Computed values

Task: estimate the DFT (r2SCAN) result for LiTaSiO5 (Cc).
Answer: bulk modulus 121 GPa

Task: estimate the DFT (r2SCAN) result for hexagonal GdWP (P-62m, hexagonal).
Answer: bulk modulus 142 GPa